{"compound": "NH2/NH-terminated β-Si3N4(0001) (6.0 NH2/nm², 6.0 NH/nm²)", "system": "etch step (*N)2SnF2 + HF(g) → (*N)SnF3···*NH (HF adding across the Sn-N back bond; once the site has reacted with 1 HF; Sn in place of the reacting Si atom; the site also has a dative bond to *NH2), 1.50 nm² surface cell", "method": "r2SCAN+rVV10", "Sn-F distance at the transition state (a bond that the reaction forms) [Å]": 2.56, "N-H distance at the transition state (a bond that the reaction forms) [Å]": 1.31, "scissile F–H bond length in the transition structure [Å]": 1.13, "lower-bound value of the transition structure's imaginary frequency [cm^-1]": 272}
{"compound": "fluorinated rutile SnO2(110) (4.7 terminal F/nm², 4.7 bridging F/nm²)", "system": "etch step *SnF + *O + HF(g) + H2O(g) → *SnF-F + *O-H + H2O(g) (HF splitting its H-F bond over SnF and O, with H2O as the proton's relay), 1.29 nm² surface cell", "method": "r2SCAN+rVV10", "remark": "sensitive to the slab's thickness; the saddle covers only a later part of the step", "interatomic Sn-F distance in the activated complex (bond made by the reaction) [Å]": 3.66, "O-H distance at the transition state (a bond that the reaction forms, shorter of two) [Å]": 0.99, "O-H distance at the transition state (a bond that the reaction forms, longer of two) [Å]": 2.91, "r(F-H) at the TS, bond broken [Å]": 1.93, "r(O-H) at the TS, bond broken [Å]": 0.98, "lower bound for the TS imaginary mode (magnitude) [cm^-1]": 131}
{"compound": "Si(100)-2×1 with the dangling bond of every dimer atom saturated by one F", "system": "etch step (*Si)2SnF2 + HF(g) → (*Si)SnF3 + *SiH (HF breaking the Sn-Si back bond; once the site has reacted with 1 F2; Sn in place of the reacting Si atom), 1.18 nm² surface cell", "method": "r2SCAN+rVV10", "Sn-F distance at the transition state (a bond that the reaction forms) [Å]": 2.06, "Si-H distance at the transition state (a bond that the reaction forms) [Å]": 1.74, "scissile F–H bond length in the transition structure [Å]": 1.25, "scissile Sn–Si bond length in the transition structure [Å]": 3.03, "lower-bound value of the transition structure's imaginary frequency [cm^-1]": 870}